DFT results

Crystal & Space group & Theory & Remark & Electronic thermal conductivity by Wiedemann Franz at 300 K [W/(m K)] & Bulk over shear modulus & Longitudinal sound speed [km/s] & Transverse sound speed [km/s] & Mean sound speed [km/s] & Debye temperature [K] & Minimum lattice thermal conductivity [W/(m K)] \\
\hline
Nb$_{2}$CS MAX phase & P6$_{3}$/mmc & DFT (r2SCAN) & metallic, and in good metals electrons carry most of the heat & 16 & 2.00 & 6.88 & 3.77 & 4.20 & 521 & 1.4 \\